amorphous ternary oxide containing gallium and zinc in a mole ratio of 1 to 5, Zn atom (bonded to 4 O at 1.91 to 2.14 Å), defect-free, melt-quenched sample 3
functional: LAK on r2SCAN geometries
remark: such values missed their lab check; a learned potential made the glass
quadrupole coupling C_Q of ⁶⁷Zn: 45.3 MHz

amorphous oxide with a metal composition of In:Ga:Zn = 2:1:3, Zn atom (neighbours O at 1.94, 1.96, 2.01 and 2.10 Å; nearest metal Zn at 2.90 Å; 2.44 Å from the defect) at interstitial H (charge +1; as a hydroxyl; nearest metals Zn at 2.4 Å, Zn at 2.4 Å, In at 2.5 Å, In at 2.6 Å and In at 2.7 Å)
functional: HSE06 on r2SCAN geometries
remark: such values missed their lab check; a learned potential made the glass
quadrupole coupling C_Q of ⁶⁷Zn: 30.4 MHz
field-gradient asymmetry η: 0.59

amorphous ternary oxide containing gallium and zinc in a mole ratio of 1 to 2, Zn atom (bonded to 4 O; 3.90 Å from the defect) at interstitial H (charge -1; as a hydroxyl; nearest metals Zn at 2.5 Å, Ga at 2.5 Å, Zn at 2.6 Å, Zn at 2.7 Å and Zn at 3.0 Å)
functional: HSE06 on r2SCAN geometries
remark: such values missed their lab check; a learned potential made the glass; metals trap two of the electrons, and in HSE06 such forms are almost never as stable as charge +1; includes a lasting rearrangement of the glass
quadrupole coupling C_Q of ⁶⁷Zn: 29.5 MHz

amorphous In-Zn oxide (In:Zn = 1:5), Zn atom (bonded to 4 O at 1.88 to 2.09 Å), defect-free, quenched sample 5
functional: r2SCAN with semicore states
remark: such values missed their lab check; a learned potential made the glass
quadrupole coupling C_Q of ⁶⁷Zn: -24.8 MHz